ωB97M-V with measured sublimation enthalpies predicts that the reaction RuCp2(g) + 5 N2H4(g) → Ru(s) + 10 HCN(g) + 10 H2(g) (remark: this method missed its lab check) has a ΔH_298K for the reaction of 7.47 eV. CCSD(T) with measured sublimation enthalpies predicts that the reaction MoH2(EtCp)2(g) + 4 CH3CH(CH3)OH(g) → Mo(s) + 4 CH3C(CH3)O(g) + 7 C2H4(g) has a ΔH_298K for the reaction of 4.59 eV. CCSD(T) with measured sublimation enthalpies gives the reaction Rh(acac)(cod)(g) + 23/4 HCHO(g) → Rh(s) + 27/4 CH2CO(g) + CO(g) + 17/4 CH4(g) (acac: acetylacetonate, cod: 1,5-cyclooctadiene) a ΔH_298K for the reaction of 1.73 eV. CCSD(T) with measured sublimation enthalpies gives the reaction IrH(PF3)4(g) + 9/2 H2O2(g) → Ir(s) + 4 POF3(g) + 5 H2O(g) a ΔH_298K for the reaction of -16.15 eV. ωB97M-V with measured sublimation enthalpies and rev-vdW-DF2's formation energy of the solid predicts that MoBr₄(g) + 8 SiH₂I₂(g) → MoSi₂(s) + 4 SiI₄(g) + 2 SiBr₂(g) + 8 H₂(g) (remark: this method missed its lab check) has a ΔH_298K for the reaction of -1.98 eV.